formula; symmetry; theory; result
Cs₂CaCl₄; I4/mmm; r2SCAN+rVV10; formation energy -2.58 eV per atom
SrLaFeO₄; I4mm; r2SCAN with spin-orbit coupling, self-consistent; "self-consistent anisotropy constant K in r2SCAN 0.13 MJ/m³; self-consistent anisotropy energy per magnetic atom in r2SCAN 0.079 meV"
AlRuO₄; P2₁/c; r2SCAN+rVV10; computed band gap 0.51 eV
V4Zn5; I4/mmm; r2SCAN meta-GGA; "largest atomic moment 0.83 μB; magnetisation 0.00 T; size of the spin polarisation at Fermi level 0.0 %; lead of parallel spins over the best other order -5 meV per magnetic atom"